Calculated properties

Task: estimate the PBEsol+DMFT result for palladium phosphide sulfide (P2₁3, No. 198).
Answer: maximum long-time d-shell magnetic moment in the paramagnetic phase 0.050 Bohr magnetons and maximum instantaneous local moment of a d shell 0.893 Bohr magnetons

Task: estimate the LDA result for Al₃InAsSb₃(010) surface (Cm, No. 8) (8.7 Å film) (remark: doubtful: it includes the strain energy of another functional's geometry).
Answer: surface formation energy 0.63 J/m²

Q: What does vdW-DF-C09 give for AuHf₃N (Pm3̄m, No. 221)?
A: The density of states N(E) averaged over approximately EF ± 0.4 eV is 0.547 states/eV per atom.

Q: What does r2SCAN+SOC give for the (100) surface of HfTi2Ga2 (P4/mbm) (7.2 Å film)?
A: The density of states N(E) averaged over approximately EF ± 0.2 eV is 1.125 states/eV per atom.

Task: estimate the SCAN+rVV10 result for a neutral interstitial O atom (Oᵢ) in Zn₂RhLa₆ (P6̄2m, No. 189) (27-atom cell, from the pure elements) (remark: doubtful: it includes the strain energy of another functional's geometry).
Answer: energy of formation -5.58 eV

Task: estimate the WC result for neutral Cu on the Pd site (CuPd) (site 1 of 2) in GaCuPd₆ (P4/mmm, No. 123) (32-atom cell).
Answer: density of states N(E) averaged over approximately EF ± 0.4 eV 0.893 states/eV per atom

Task: estimate the r2SCAN+rVV10 result for the (10-10) surface of ZrNi2Sn (P63/mmc) (11.0 Å film).
Answer: surface formation energy 2.52 J/m²

Q: What does LDA give for Ga4SiGeTe2 (I-4) (remark: doubtful: it includes the strain energy of another functional's geometry)?
A: The formation energy is -0.13 eV atom⁻¹.

Q: What does r²SCAN give for Se on the Te site (SeTe) in stannite CdCu₂SiTe₄ (1 in 16)?
A: The unit-cell edge length a is 6.126 Å, the c-axis length is 11.78 Å, the average distance from the impurity site to the 4 nearest atoms is 2.495 Å and the relative change in mean atomic volume is -1.323 %.

Task: estimate the r²SCAN result for PtAu20Cu14 (R3).
Answer: density of states N(E) averaged over approximately EF ± 0.4 eV 0.294 states/eV per atom

Task: estimate the MACE-MPA-0 (machine-learned potential) result for Zn₃CdSe₂Te₂(010) surface (Cm, No. 8) (8.4 Å film).
Answer: surface formation energy 0.19 J/m²

Task: estimate the r2SCAN+rVV10 result for NiCaSi₂(112̄0) surface (P6₃/mmc, No. 194) (7.7 Å film).
Answer: theoretical band-gap energy 0.00 eV